According to HSE06, RbH2SeI (space group Pmma) has a calculated VBM–CBM gap of 4.51 eV.
According to PBEsol, AlAsGa<sub>2</sub>P<sub>2</sub> (space group Imm2) (+1% biaxial strain parallel to (010)) has a strain energy per atom of 2.081 meV per atom and a mean in-plane stress σ<sub>∥</sub> (positive = tensile) of 1.673 GPa.
At the TM level, Li2AgAuZrS4 (space group I222) shows an E<sub>f</sub> of -0.92 eV atom⁻¹.
According to HSE06, CsCl-type AlPd has a cell volume per atom of 14.2 A^3/atom.
At the HSE06+BSE level, HgB2C8N8 (space group P-3m1) (+3% biaxial strain in the (0001) plane, other dimensions held) shows a binding energy of the lowest zero-momentum exciton of 2.214 eV, an energy of the lowest optically active exciton of 5.474 eV and a BSE refractive index at 589 nm of 1.613.
According to r2SCAN, HfZrO4 (space group Pc) (+1% biaxial strain in the (001) plane) (remark: without LO-TO splitting) has a highest Γ-point phonon frequency of 721 cm-1.
According to MS0, AlGa<sub>2</sub> (space group C2/m) has a near-Fermi-level density of states (DOS, window half-width ≈ 0.2 eV) of 0.374 states/eV per atom and an average Fermi velocity of 12.84 10⁵ m/s.
At the PBE0 level, Cl<sub>6</sub>Mo (space group P-31m) shows a calculated VBM–CBM gap of 2.69 eV.